Simulation summary

## Al(CH3CH(CH2)CH3)2(2,4-pentanedionate) adsorbed on a (110)-oriented CoAl substrate with a mixed Al/Co terminating layer, acac: acetylacetonate
rev-vdW-DF2 results
remark: this method missed its lab check
adsorption energy (negative if bound): -2.07 eV
formation energy (against Al(s), CH4(g), H2O(g) and H2(g)): 6.48 eV

## amorphous Ga-Zn oxide (Ga:Zn = 5:1), Ga atom (neighbours O at 1.84, 1.84 and 1.88 Å; H at 1.55 Å; nearest metal Zn at 3.01 Å; 1.55 Å from the defect) at an O vacancy holding one H (charge -1; as H on metal; the missing O was bonded to 2 Ga and 2 Zn; nearest metals Ga at 1.4 Å, Ga at 1.7 Å, Ga at 2.1 Å, Ga at 3.0 Å and Ga at 3.6 Å)
LAK ΔSCF on r2SCAN geometries results
remark: not checked against measurements; a learned potential made the glass; metals trap two of the electrons, and in HSE06 such forms are almost never as stable as charge +1; without the cell's charged background, about 0.2 eV higher per unit of positive charge
core-level Ga 2p binding-energy shift (relative to its element's mean in the defect-free film): -0.36 eV

## a-InGaZnO (In:Ga:Zn = 1:3:2), 36 Ga atoms, defect-free, quenched sample 2
r2SCAN results
remark: not checked against measurements; a learned potential made the glass
standard deviation over atoms of the initial-state Ga 1s shift: 0.20 eV
lowest initial-state Ga 1s binding-energy shift (relative to their mean): -0.45 eV
highest initial-state Ga 1s binding-energy shift (relative to their mean): 0.40 eV

## amorphous Ta2O5 with 4.7 OH/nm², reaction O-H* + RuCp2 → O-Ru(C5H5)* + CpH (RuCp2 = bis(cyclopentadienyl)ruthenium), 1.27 nm² cell
r2SCAN+rVV10 results
remark: not checked against measurements; one patch of a glass that a learned potential made; the slab has a lower form
reaction energy (from the separated reactants to the adsorbed products): -0.19 eV
reaction energy (from the separated reactants to the separated products): 1.22 eV
desorption energy of the gaseous product: 1.42 eV